Simulation summary

Q: What does PBEsol give for rhombohedral PbGe3Si2N8 in R3m?
A: The K_0 is 227 GPa.

Q: What does HSE06 give for monoclinic Hf2ZrZn3Al6 in C2/m?
A: The K_0 is 111 GPa.

Task: estimate the PET-OMat-S (machine-learned potential) result for trigonal Hf5ZrO3 in P31m.
Answer: K_0 154 GPa

Task: estimate the PBEsol result for orthorhombic TiMo5CuAg in Pmm2.
Answer: K_0 220 GPa

Q: What does MACE-MPA-0 (machine-learned potential) give for tetragonal Hf2IrAg in P4/mmm?
A: The K_0 is 152 GPa.

Q: What does r²SCAN give for rhombohedral Pb2IrBiO6 in R-3?
A: The K_0 is 119 GPa.

Q: What does PBEsol give for TiSiC2 in P-4m2?
A: The K_0 is 189 GPa.

Q: What does HSE06 give for monoclinic Sc2CuAl3 in Cm?
A: The K_0 is 88 GPa.

Task: estimate the HSE06 result for Ti4PtZn in Cmmm.
Answer: K_0 150 GPa

Task: estimate the PBEsol result for LaCoAl4Ge2 in R-3m.
Answer: K_0 90 GPa

Q: What does PBEsol give for cubic CsCdCl3 in Pm-3m?
A: The K_0 is 36 GPa.

Q: What does PBEsol give for Sc2ZrIn in Pmm2?
A: The K_0 is 76 GPa.